ωB97M-V//ωB97X-D3(BJ) predicts that ZrO(OH)2 → Zr(OH)2 + O (gas phase) (remark: not checked against measurements; a ground state's spin is unsure) has a 0 K bond dissociation energy of 7.51 eV. B2GP-PLYP-D3(BJ)//ωB97X-D3(BJ) predicts that the gas-phase dissociation MgH(NMe2) → Mg(NMe2) + H (remark: not checked against measurements) has a 0 K bond dissociation energy of 2.85 eV. CCSD(T)//ωB97X-D3(BJ) predicts that the gas-phase dissociation InMe3(C2H4) → InMe2(C2H4) + CH3 (remark: not checked against measurements) has a 0 K bond dissociation energy of 2.74 eV. B2GP-PLYP-D3(BJ)//ωB97X-D3(BJ) gives the gas-phase dissociation IrO2 → IrO + O (remark: not checked against measurements; includes a large, rough spin-orbit shift; a ground state's spin is unsure) a 0 K bond dissociation energy of 5.77 eV. ωB97M-V//ωB97X-D3(BJ) predicts that the gas-phase dissociation SiH2(SMe2) → SiH2 + Me2S (remark: not checked against measurements) has a 0 K bond dissociation energy of 1.09 eV. PBE0-D3(BJ)//ωB97X-D3(BJ) gives the gas-phase dissociation Fe(CO)3(PH3) → Fe(CO)2(PH3) + CO (remark: not checked against measurements; a ground state's spin is unsure) a 0 K bond dissociation energy of 1.56 eV. r2SCAN-D4//ωB97X-D3(BJ) gives the gas-phase dissociation Ru(cod)(CO)3 → Ru(CO)3 + cod (cod: 1,5-cyclooctadiene) (remark: not checked against measurements) a 0 K bond dissociation energy of 2.52 eV. B2GP-PLYP-D3(BJ)//ωB97X-D3(BJ) gives the gas-phase dissociation EtNH2 → CH2NH2 + CH3 (parent molecule: ethylamine) (remark: not checked against measurements) a 0 K bond dissociation energy of 3.37 eV. ωB97M-V//ωB97X-D3(BJ) gives the gas-phase dissociation Y(EtCp)3 → Y(EtCp)2 + EtCp (remark: not checked against measurements) a 0 K bond dissociation energy of 4.15 eV. PBE0-D3(BJ)//ωB97X-D3(BJ) gives the gas-phase dissociation Si(NMe2)2(OH) → Si(NMe2)(OH) + NMe2 (remark: not checked against measurements) a 0 K bond dissociation energy of 1.91 eV. CCSD(T)//ωB97X-D3(BJ) predicts that the gas-phase dissociation RhMeCl2 → RhMeCl + Cl (remark: not checked against measurements; a ground state's spin is unsure) has a 0 K bond dissociation energy of 3.02 eV. CCSD(T)//ωB97X-D3(BJ) gives the gas-phase dissociation IrCl3(NH2) → IrCl2(NH2) + Cl (remark: not checked against measurements) a 0 K bond dissociation energy of 2.32 eV. ωB97M-V//ωB97X-D3(BJ) predicts that cleavage of the GeH2–CO bond in gas-phase GeH2(CO) (remark: not checked against measurements) has a 0 K bond dissociation energy of 0.62 eV. ωB97M-V//ωB97X-D3(BJ) gives the gas-phase dissociation SnMe3(GeH3) → SnMe3 + GeH3 (remark: not checked against measurements) a 0 K bond dissociation energy of 2.76 eV. ωB97M-V//ωB97X-D3(BJ) predicts that the gas-phase dissociation Mo(CO)2(PMe3) → Mo(CO)(PMe3) + CO (remark: not checked against measurements; far from the other functionals) has a 0 K bond dissociation energy of 2.37 eV. r2SCAN-D4//ωB97X-D3(BJ) gives the loss of one In atom from In(OAc) to give OAc in the gas phase (remark: not checked against measurements) a 0 K bond dissociation energy of 4.09 eV. ωB97M-V//ωB97X-D3(BJ) gives the gas-phase dissociation AlMe2(OH) → AlMe2 + OH (remark: not checked against measurements) a 0 K bond dissociation energy of 5.68 eV. CCSD(T)//ωB97X-D3(BJ) predicts that CoH2Cl → CoHCl + H (gas phase) (remark: not checked against measurements; some of this molecule's thresholds have a large triples correction; a ground state's spin is unsure; a species has a lower, rearranged form) has a 0 K bond dissociation energy of 1.03 eV. B2GP-PLYP-D3(BJ)//ωB97X-D3(BJ) predicts that the loss of one Ca atom from Ca(O2CH) to give O2CH in the gas phase (remark: not checked against measurements) has a 0 K bond dissociation energy of 4.80 eV. PBE0-D3(BJ)//ωB97X-D3(BJ) gives SiClBrI2 → SiClI2 + Br (gas phase) (remark: not checked against measurements) a 0 K bond dissociation energy of 3.61 eV. ωB97M-V//ωB97X-D3(BJ) gives SiClBr2 → SiBr2 + Cl (gas phase) (remark: not checked against measurements) a 0 K bond dissociation energy of 2.75 eV. CCSD(T)//ωB97X-D3(BJ) gives cleavage of the GaCl3–C2H4 bond in gas-phase GaCl3(C2H4) (remark: not checked against measurements) a 0 K bond dissociation energy of 0.43 eV. CCSD(T)//ωB97X-D3(BJ) predicts that the gas-phase dissociation Nb(O)Me2 → NbMe2 + O (remark: not checked against measurements; some of this molecule's thresholds have a large triples correction) has a 0 K bond dissociation energy of 7.93 eV. B2GP-PLYP-D3(BJ)//ωB97X-D3(BJ) gives cleavage of the Co(SiCl3)(CO)2–CO bond in gas-phase Co(SiCl3)(CO)3 (remark: not checked against measurements; the double hybrid and the other functionals disagree; a ground state's spin is unsure) a 0 K bond dissociation energy of 2.92 eV.